Calculated properties

| Crystal | Symmetry | Case | Theory | Remark | Result |
|---|---|---|---|---|---|
| gas-phase dissociative electron attachment e⁻ + InMe(nPr) → InMe + nPr⁻ | - | - | PBE0-D3(BJ)//ωB97X-D3(BJ) | not checked against measurements | thermodynamic threshold energy at 0 K 1.10 eV |
| CO* decomposition to C* and O* over carbon-covered Mo(110) (8.9 C adatoms per nm²) | - | 1.12 nm² cell | RPBE//rev-vdW-DF2 | not checked against measurements; the surface itself rearranges; the layer rearranges into a higher form than its reference, and a lower one may exist; the layer has a lower arrangement that the search missed; may include a further rebuilding of the surface | surface reaction energy ΔE, each adsorbate in its own cell -1.47 eV |
| hydroxylated (101) face of α-cristobalite (SiO$_{2}$) bearing 4.9 Q³ silanols per nm² | - | etch step (*O)2ZrF2 + HF(g) + H2O(g) → (*O)ZrF3···*OH + H2O(g) (HF adding across the Zr-O back bond, with H2O as the proton's relay; once the site has reacted with 1 HF; Zr in place of the reacting Si atom; the site also has a dative bond to *OH), 1.63 nm² cell | r2SCAN+rVV10 | not checked against measurements; the product is barely a minimum | relative energy of the adsorbed product state (separated reactants = 0) -1.69 eV; desorption energy of the gas-phase product 0.88 eV |
| gas-phase reaction ScCl2(NiPr2) → ScCl2 + NiPr2 | - | - | CCSD(T)//PBE0-D3(BJ) | not checked against measurements | BDE_298 405.8 kJ mol⁻¹ |
| bare amorphous InGaZnO4 | - | C atom (bonded to H, O and 2 C) of intact adsorbed AlMe2(OiPr), coverage 0.86 per nm² | r2SCAN ΔSCF on r2SCAN+rVV10 geometries | its lab check passed, but had no case like this; one small patch, and a learned potential made the glass | C 1s XPS binding energy referred to the vacuum level of the surface before adsorption and calibrated to a single measured peak 292.03 eV |
| the gas-phase reaction SnCl3(OtBu) → SnCl3 + OtBu | - | - | PBE0-D3(BJ) | - | length of the Sn-O bond to the dissociating ligand before dissociation 1.927 Å; total WMBO to the leaving ligand 0.78; compliance-based force constant of the bond that breaks 351 N/m; net charge on the dissociating ligand in the undissociated reactant from Bader analysis -0.56 e; ΔE$_{elec}$ for dissociation into unrelaxed fragments 309 kJ mol⁻¹ |
| gaseous RuCl2 | - | name: ruthenium dichloride | ωB97M-V//ωB97X-D3(BJ) | - | change in cation energy upon geometry optimization from the neutral structure -0.39 eV; anion relaxation energy (E$_{relaxed}$ − E$_{neutral}$ geometry) -0.08 eV |
| INT2 for Ge–O cleavage by HF in the GeO$_{2}$ cluster model GeCl$_{2}$(OH)-OGeH$_{3}$ in aqueous solution | - | 3 further explicit waters, etchant at 1 mol/L, associative path; at this point: adduct | B3LYP-D4/C-PCM | - | r(Ge–O_leaving) 1.958 Å; Ge–F distance to the incoming group 1.836 Å; angle between the newly formed bond and the leaving-group bond 178 deg |
| gaseous CH2NH2 | - | name: aminomethyl radical | CCSD(T)//ωB97X-D3(BJ) | not checked against measurements; the ion is at best metastable | VDE of the anion 0.35 eV |
| [AsO$_{2}$(HO$_{2}$)(OH)]- (solvent: water) | - | tetrahedral, singlet, ligand bound by 1 O, protonated at O; ligand, in any protonation state: peroxide | B3LYP-D4/C-PCM with no outer waters | - | harmonic wavenumber of the highest-frequency mode 3741 cm⁻¹ |
| Co(acac)2/Cu(111) (bare surface) | - | coverage 0.67 per nm², intact | r2SCAN+rVV10 | - | surface distortion energy 0.11 eV; ΔE$_{def}$ of the adsorbate 0.58 eV; interaction energy (E$_{int}$) of the distorted fragments, adsorbate and surface -2.67 eV; nonlocal vdW term of the adsorption energy -1.23 eV |
| fluorinated cubic Y$_{2}$O$_{3}$(111) (bixbyite structure, θ_F = 9.3 nm⁻²) | - | surface Y atom (bonded to 4 O and 3 F; 1.3 Å below the surface's top heavy atom; one of 8 alike) | PBEsol ΔSCF on r2SCAN+rVV10 geometries | its lab check passed, but had no case like this; one of several forms of this termination; less sure for a transition metal in a compound | E$_{B}$(Y 3d5/2) − E$_{B}$(substrate Y 3d5/2) 1.10 eV |
| Al in place of one Rh atom 0.2 Å below the Al/Rh-terminated RhAl(110) surface | - | - | r2SCAN+rVV10 on rescaled rev-vdW-DF2 geometries | the same calculation in rev-vdW-DF2 missed its lab check on pure metals; reference state: run without spin, though it may be magnetic | solute segregation energy (zero at the corresponding site 4.3 Å deep, negative where this site is more stable) -1.71 eV |
| V_O defect in amorphous In-Ga oxide, In/Ga = 1/1 | - | 180-atom sample no. 2 | HSE06 + transition-state theory with r2SCAN prefactors | a learned potential made the glass; not checked against measurements; corrected for the glass's own relaxation | common logarithm of the defect's effective diffusion coefficient in cm² s⁻¹, 100 °C, E$_{F}$ = E$_{C}$, trapping at charge 0 included -17.6; common logarithm of the defect's effective diffusion coefficient in cm² s⁻¹, 200 °C, E$_{F}$ = E$_{C}$, trapping at charge 0 included -14.2; common logarithm of the defect's effective diffusion coefficient in cm² s⁻¹, 300 °C, E$_{F}$ = E$_{C}$, trapping at charge 0 included -12.0; common logarithm of the defect's effective diffusion coefficient in cm² s⁻¹, 400 °C, E$_{F}$ = E$_{C}$, trapping at charge 0 included -10.5 |
| polar orthorhombic (Pca21) HfO$_{2}$ with Sr on 3.12% of the cation sites and compensating vacancies on 1.56% of the O sites | - | (001) film at -1% biaxial strain, one quasi-random Hf31SrO63 cell, uniform polarization reversal with oxygen crossing the cation planes, through Pbcm | r2SCAN+rVV10 | - | volume per cation site at the transition state 32.48 Å³; calculated bandgap (at the transition state) 3.87 eV |
| SiH$_{2}$Br$_{2}$(ads) on NbSi$_{2}$(10-12) with Si termination | - | - | RPBE//rev-vdW-DF2 | the same calculation in rev-vdW-DF2 missed its lab check; some starts fell apart, so it may be short-lived | adsorption energy E$_{ads}$ (negative = bound) -0.08 eV; ΔE$_{form}$ with HBr, SiH$_{4}$ and H$_{2}$ gases as the energy reference -1.46 eV |
| gas-phase reaction IrBr3 → IrBr2 + Br | - | - | a collision-limit estimate on CCSD(T)//PBE0-D3(BJ) | not checked against measurements; a ground state's spin is unsure; spin-orbit coupling is treated only roughly; the program warned about an electronic state | log10 of an upper bound on the high-pressure rate constant in s⁻¹ at 200 °C -3.1; log10 of an upper bound on the high-pressure rate constant in s⁻¹ at 300 °C 0.1; log10 of an upper bound on the high-pressure rate constant in s⁻¹ at 400 °C 2.3 |
| amorphous Si$_{3}$N$_{4}$, surface groups: 4.3 NH$_{2}$/nm² + 4.3 NH/nm² | - | TaCl5 adsorbed, 1.16 nm² cell | r2SCAN+rVV10 | not checked against measurements; includes a surface proton's move; one patch of a glass that a learned potential made; the slab has a lower form | adsorption energy for molecular (undissociated) adsorption, negative if favorable -1.99 eV |
| wurtzite GaN | P63mc | Cr on Ga's site, in its lowest form at each charge | HSE06 hybrid DFT | not checked against measurements | lowest eigenvalue of the elastic dipole tensor in charge state 0 (positive for lattice expansion) -1.1 eV; intermediate principal elastic dipole component, charge 0 (sign convention: positive = expansive) 0.3 eV; highest principal component of the elastic dipole tensor, P$_{max}$ (charge state 0, positive for expansion of the host) 5.2 eV |
| ZrSiO4 | I41/amd | Al on Si's site, in the growth that favours it most, with chemical potentials relative to the elements of -6.62 eV for Al and -7.11 eV for Si | r2SCAN with HSE06 band edges + a polaron self-interaction correction | not checked against measurements | defect formation energy at the valence band maximum (q = 0) 2.35 eV |
| elemental silicon | Fd-3m | struck Si lattice atom, bonded to 4 Si, 144-atom cell at 0 K, kicked along [-0.6 1 -0.49], 18° from pointing at a bonded neighbour, on a line that passes 0.7 Å from the Si atom 2.2 Å ahead | r2SCAN molecular dynamics | - | maximum PKA displacement at a recoil energy of 6.91 eV 0.84 Å; maximum PKA displacement at a recoil energy of 8.29 eV 0.92 Å; maximum PKA displacement at a recoil energy of 9.95 eV 1.02 Å; maximum PKA displacement at a recoil energy of 11.9 eV 1.16 Å; maximum PKA displacement at a recoil energy of 13.1 eV 1.26 Å; maximum PKA displacement at a recoil energy of 14.3 eV 1.39 Å |
| gas-phase reaction SiI3CH2CHCH2 → CH2CHCH2 + SiI3 | - | - | r2SCAN-D4//PBE0-D3(BJ) | not checked against measurements | enthalpy of reaction at 298 K 245.0 kJ mol⁻¹ |
| amorphous InGaZnO_x (In/Ga/Zn molar ratio 10/1/1) | - | H atom (of a hydroxyl; nearest O at 0.994 and 1.68 Å; its O has Zn at 1.98 Å (which has 5 O), Zn at 2.11 Å (4 O), In at 2.28 Å (5 O)) at an O vacancy holding two H (charge +2; as one H on metal and a hydroxyl; the missing O was bonded to 2 In, 1 Ga and 1 Zn; nearest metals In at 2.1 Å, Zn at 2.2 Å, In at 2.2 Å, Ga at 2.4 Å and Ga at 3.7 Å) | LAK on r2SCAN geometries | such values missed their lab check, which had only other elements; a learned potential made the glass | NQCC C_Q for ²H 0.205 MHz; EFG asymmetry parameter η 0.04 |
| amorphous In-Ga mixed oxide with a molar In-to-Ga ratio of 3:1 | - | O atom (bonded to 3 In; 3.18 Å from the defect) at an O vacancy (charge +2; the missing O was bonded to 2 In and 1 Ga; nearest metals In at 2.1 Å, Ga at 2.4 Å, In at 2.8 Å, In at 3.1 Å and In at 3.5 Å) | r2SCAN meta-GGA | not checked against measurements; a learned potential made the glass; includes a lasting rearrangement of the glass; without the cell's charged background, about 0.2 eV higher per unit of positive charge; with the core hole its sign may differ | initial-state oxygen 1s core-electron binding energy minus its mean value in the film without defects -0.05 eV; initial-state contribution to the O 1s binding energy shift, referenced to the same atom with no defect present -0.13 eV |